First-principles data

Within r²SCAN+rVV10, cation-deficient wurtzite Al₀.₇₅Sc₀.₂₅N with 2.08% of cation sites vacant to compensate Zr on 6.25% of cation sites ((0001) film, +1% biaxial strain, one Al₃₂Sc₁₂Zr₃N₄₈ SQS) is found to have a cell volume normalized per cation site of 23.10 Å³, a c/a of 1.473, an average internal parameter u of 0.4092 and a mean biaxial stress (tension positive) of 3.0 GPa.
the formation of Cu(CH₃C(O)CHC(CH₂)O)(acac)* and OH* from Cu(acac)2* and O* on Cu(111) (acac: acetylacetonate) was studied in rev-vdW-DF2 (remark: this method missed its lab check; the barrier may be too low, as DFT didn't follow the whole path; a lower minimum lies just before the saddle), where its barrier height from the separately adsorbed reactants equals 0.40 eV.
Within r²SCAN+rVV10, the reaction ZrCl4 → ZrCl3* + Cl* (dissociative adsorption) on clean TiN(100) (1.16 nm² supercell) (remark: this method missed its lab check on barriers) is found to have an activation barrier from the adsorbed state of 1.49 eV, a TS energy vs. separated reactants of -2.37 eV and a ΔE‡_rev of 0.07 eV.
Within r²SCAN+rVV10, the reaction HCl(g) → HCl(surface, split or whole) on β-Si₃N₄(0001) (6.0 NH₂/nm², 6.0 NH/nm²) after uptake of 5.3 HCl/nm² (1.50 nm² supercell) (remark: not checked against measurements) is found to have a mean energy of reaction for building up this coverage from zero of -1.11 eV and a mean ΔE_rxn from 4.0 nm⁻² up to this coverage of -1.12 eV.
the gas-phase dissociative electron attachment e⁻ + EtCOOH → C2H5⁻ + HOCO (parent molecule: propionic acid) was studied in PBE0-D3(BJ)//ωB97X-D3(BJ) (remark: not checked against measurements), where its minimum energy thermochemically required for the reaction at 0 K equals 4.29 eV.
Within r²SCAN + defect scattering theory, Al2La (Fd-3m) (remark: not checked against measurements; this defect holds the excess only above a site fraction of about 3e-05 at 400 °C) is found to have a residual resistivity per at.% excess Al (dilute limit, off-center Al on the La site as the compensating defect) of 38.1 uOhm cm.
Within LAK on r²SCAN geometries, an O atom (bonded to 2 In and 1 Ga; 2.63 Å from the defect) at interstitial H (charge -1; as H on metal; nearest metals Zn at 1.6 Å, In at 1.9 Å, In at 3.0 Å, Zn at 3.3 Å and Zn at 3.3 Å) in a-In–Ga–Zn–O with cation ratio In:Ga:Zn = 2:2:1 (remark: such values missed their lab check; a learned potential made the glass; usually not the lowest form at this charge; includes a lasting rearrangement of the glass) is found to have a ¹⁷O quadrupole coupling C_Q (eQV_zz/h) of 3.73 MHz.
Within GGA-PBEsol, Lu₂Ni₃Si₅ (Ibam, #72) (r2SCAN-optimized geometry with lattice parameters c < a < b) is found to have a vF (Fermi-surface average) of 5.21 ×10⁵ m/s.
the transition state of oxygen in-diffusion at the Ni–Si-terminated NiSi(111) surface (axes b < a < c, the most weakly bound atom of an adsorbed layer of 5.2 O atoms/nm² (4 per cell), with the others left on the surface, between its most stable site up to 2.15 Å deep and that 2.15 to 4.3 Å deep) was studied in rev-vdW-DF2 (remark: the layer reconstructs the surface, and other reconstructions may be lower), where its largest shift in a host atom's position caused by all oxygen atoms in the cell equals 1.05 Å and its E_strain of the host lattice (whole cell, due to all O atoms) equals 2.86 eV.
An O atom (neighbours Zn at 1.88 Å (which has 4 O), Zn at 1.96 Å (4 O), Zn at 2.00 Å (3 O), Zn at 2.02 Å (4 O); 3.57 Å from the defect) at an O vacancy holding one H (charge -1; as H on metal; the missing O was bonded to 1 In, 1 Ga and 2 Zn; nearest metals Zn at 1.7 Å, Zn at 1.8 Å, Ga at 1.8 Å, In at 2.6 Å and Zn at 3.3 Å) in melt-quenched amorphous InGaZnO₄ (quench rate 270 K/ps) was studied in LAK ΔSCF on r²SCAN geometries (remark: not checked against measurements; a learned potential made the glass; it may ionize in a larger cell; metals trap two of the electrons, and in HSE06 such forms are almost never as stable as charge +1; without the cell's charged background, about 0.2 eV higher per unit of positive charge), where its O 1s binding energy relative to the average for oxygen in the defect-free film equals -0.48 eV.
Within HISS, O interstitial defect near the interface between SiO₂ and the underlying Si₃N₄ (2.9 Å into the amorphous Si3N4 from interface 1, bonded to 2 Si at charge +1, bonded to 2 Si at charge -2, Fermi level at the VBM of amorphous Si3N4, against O2 molecules) (remark: one site in one model; not checked against measurements) is found to have an E^f (q = -2) of 3.49 eV.
Within HSE06 on r²SCAN geometries, an O atom (bonded to 3 In; 3.91 Å from the defect) at interstitial H (charge +1; as a hydroxyl; nearest metals In at 2.5 Å, In at 2.5 Å, In at 2.6 Å, In at 2.7 Å and In at 2.8 Å) in a-In₂O₃ (remark: such values missed their lab check; a learned potential made the glass) is found to have a ¹⁷O quadrupole coupling C_Q (eQV_zz/h) of 5.72 MHz.
Within r²SCAN ΔSCF, a Ga atom (neighbours O at 1.85, 1.85 and 1.91 Å; H at 1.55 Å; nearest metal Ga at 2.73 Å; 1.55 Å from the defect) at interstitial H (charge -1; as H on metal; nearest metals Ga at 1.5 Å, Ga at 2.0 Å, Ga at 3.2 Å, Zn at 3.3 Å and Ga at 3.6 Å) in amorphous gallium-zinc oxide (5:1 Ga:Zn) (remark: not checked against measurements; a learned potential made the glass; usually not the lowest form at this charge; includes a lasting rearrangement of the glass; without the cell's charged background, about 0.2 eV higher per unit of positive charge) is found to have a Ga 2p binding energy relative to the average for gallium in the defect-free film of -0.01 eV.
Within r²SCAN, oxygen-deficient, yttrium-doped HfO₂ in the polar Pca21 structure (compensating vacancies on 1.56% of O sites, dopants on 6.25% of cation sites and filling adjacent cation layers one by one along the c axis) (no applied stress, Hf₃₀Y₂O₆₃ model cell, single-domain crystal, axis convention: 1 the longest axis, 3 parallel to P on the fluorite-referenced branch) (remark: not checked against measurements) is found to have a piezoelectric coefficient d33 of -1.6 pm/V, a piezoelectric coefficient d31 of -3.1 pm/V, a piezoelectric coefficient d32 of -2.0 pm/V, a piezoelectric coefficient d15 of -2.7 pm/V, a piezoelectric coefficient d24 of 6.8 pm/V and a thin-film piezoelectric coefficient d33,f along c, substrate-clamped of -3.14 pm/V.
The reaction SiH2Cl* → SiH2* + Cl* (decomposition of an adsorbed fragment; the group's Cl moves to a surface Ge atom that is bonded to its site, and its Si atom bonds to a surface Ge atom that is bonded to its site) at neighbouring atoms of two dimers in one row (Ge-SiH2Cl and Ge-Cl) on clean Ge(001)-(2×1) apart from the reaction site (2.56 nm² supercell) was studied in r²SCAN+rVV10, where its ΔE_ZPE of activation equals -0.02 eV and its ZPE contribution to the reaction energy ΔE equals -0.02 eV.
The band of the rock of CH3 bonded to Si (the lower in wavenumber of 2 such; 2 modes per cell) at the reacting site after the step C-H* + SiMe3(NMe2) → C-SiMe3* + HNMe2 on diamond(111) with each topmost C atom bonded to one H atom (0.9 nm² surface cell) was studied in r²SCAN+rVV10 (remark: the product may have lower forms), where its intensity-weighted harmonic frequency ΣI_iω_i/ΣI_i equals 778 cm-1.